| Compound | Space group | Case | Method | Remark | Result |
|---|---|---|---|---|---|
| SrIr2SnSb | P4/nmm | - | r2SCAN-L | - | density of states within about 0.2 eV of the Fermi level 0.581 states/eV per atom |
| Co4ZnGa3 | R-3m | (11-20) surface plane, 10.0 Å film | HISS | doubtful: the cells may be in different spin or electronic states, so their differences needn't come from the stated change | density of states within about 0.2 eV of the Fermi level 0.283 states/eV per atom |
| TaW2Mo2 | R-3m | - | r2SCAN+SOC | - | density of states within about 0.2 eV of the Fermi level 0.397 states/eV per atom |
| TiAg | - | film, in (101) orientation,, about 14 Å thick, with Cu for the outermost Ag | r2SCAN meta-GGA | - | density of states within about 0.2 eV of the Fermi level 0.654 states/eV per atom |
| TiTaPtAl3 | Amm2 | (010) surface plane, 11.6 Å film | r2SCAN+SOC | - | density of states within about 0.2 eV of the Fermi level 0.548 states/eV per atom |
| thorium monoantimonide (ThSb) | Pm-3m | (110) surface plane, 10.8 Å film | HSE06 hybrid DFT | - | density of states within about 0.2 eV of the Fermi level 0.671 states/eV per atom |
| V2Ru | Cmcm | (001) surface plane, 6.3 Å film | GGA-PBEsol | - | density of states within about 0.2 eV of the Fermi level 1.224 states/eV per atom |
| LaIrSbO | P4/nmm | (100) surface, 12.6 Å film | GGA-PBEsol | - | density of states within about 0.2 eV of the Fermi level 0.298 states/eV per atom |
| Y2PtAl | P4/mmm | (110) surface, 10.0 Å film | GGA-PBEsol | - | density of states within about 0.2 eV of the Fermi level 0.629 states/eV per atom |
| WCrB2 | I41md | - | OFR2 | - | density of states within about 0.2 eV of the Fermi level 0.443 states/eV per atom |
| Sc2ZrAl6 | P6/mmm | - | r2SCAN meta-GGA | - | density of states within about 0.2 eV of the Fermi level 0.309 states/eV per atom |
| Ti3MoCu2 | P4/mmm | (110) surface, 8.9 Å film | r2SCAN meta-GGA | - | density of states within about 0.2 eV of the Fermi level 1.098 states/eV per atom |
| Fe4Rh5Zn | P4/mmm | (101) surface, 11.6 Å film | HSE06 hybrid DFT | - | density of states within about 0.2 eV of the Fermi level 0.173 states/eV per atom; spin polarisation near the Fermi level 7.81 %; largest spin moment on one atom 3.701 μB |
| Sc3Cu4Si2 | P-62m | (10-10) surface plane, 5.5 Å film | HSE06 hybrid DFT | - | density of states within about 0.2 eV of the Fermi level 0.485 states/eV per atom |
| Ta2VW3 | P4/mmm | (110) surface plane, 4.5 Å film | r2SCAN+SOC | - | density of states within about 0.2 eV of the Fermi level 1.278 states/eV per atom |
| Ti4IrRh | P4/mmm | (101) surface plane, 11.6 Å film | DFT-LDA | - | density of states within about 0.2 eV of the Fermi level 0.831 states/eV per atom |
| Sn4SbP2 | R-3m | (10-11) surface, 10.5 Å film | GGA-PBEsol | - | density of states within about 0.2 eV of the Fermi level 0.447 states/eV per atom |
| BaPdP | I41md | - | DFT-LDA | - | density of states within about 0.2 eV of the Fermi level 0.604 states/eV per atom |
| Mg2Pd3Sn3 | P6_3/mcm | (10-11) surface plane, 10.9 Å film | HSE06 hybrid DFT | - | density of states within about 0.2 eV of the Fermi level 0.325 states/eV per atom |
| Ag4Cu | P4/mmm | (110) surface plane, 8.0 Å film | HSE06 hybrid DFT | doubtful | density of states within about 0.2 eV of the Fermi level 0.228 states/eV per atom |
| TiVAl2 | I4/mmm | (100) surface plane, 9.6 Å film | r2SCAN meta-GGA | - | density of states within about 0.2 eV of the Fermi level 0.734 states/eV per atom |
| TaMo | C2/m | (100) surface plane, 4.0 Å film | r2SCAN+SOC | - | density of states within about 0.2 eV of the Fermi level 1.102 states/eV per atom |
| HfAuIn | Cmcm | (001) surface plane, 6.8 Å film | rev-vdW-DF2 | - | density of states within about 0.2 eV of the Fermi level 0.662 states/eV per atom |
| BaFe2Si2 | I4/mmm | - | HISS | - | density of states within about 0.2 eV of the Fermi level 0.395 states/eV per atom |
| Sc5GeS5 | - | film, in (100) orientation,, about 11 Å thick (on the ordered crystal's own axes), with In for the outermost Sc | HSE06 hybrid DFT | - | density of states within about 0.2 eV of the Fermi level 0.073 states/eV per atom |
| TaNbCrFe | P4mm | (110) surface, 8.6 Å film | GGA-PBEsol | - | density of states within about 0.2 eV of the Fermi level 0.874 states/eV per atom; spin polarisation near the Fermi level -18.82 %; largest spin moment on one atom 1.194 μB |
| TiRuP | P-62m | - | HSE06 hybrid DFT | - | density of states within about 0.2 eV of the Fermi level 0.466 states/eV per atom |
| D1a MoNi4 | - | (100) surface plane, 8.5 Å film | HSE06 hybrid DFT | - | density of states within about 0.2 eV of the Fermi level 0.513 states/eV per atom |
| BaAuNiSn2 | P4/nmm | (100) surface, 7.0 Å film | SCAN+rVV10 | - | density of states within about 0.2 eV of the Fermi level 0.595 states/eV per atom |
| fcc cobalt metal | - | (111) surface plane, 10.0 Å film | MVS | - | density of states within about 0.2 eV of the Fermi level 0.898 states/eV per atom; spin polarisation near the Fermi level -70.16 %; largest spin moment on one atom 1.950 μB |
| Ti5GeSb2 | I4/mcm | (101) surface plane, 9.2 Å film | r2SCAN+D3(BJ)-ATM | - | density of states within about 0.2 eV of the Fermi level 1.036 states/eV per atom |
| Au5Zn2Al2 | C2/m | (010) surface, 8.7 Å film | HSE06 hybrid DFT | - | density of states within about 0.2 eV of the Fermi level 0.273 states/eV per atom |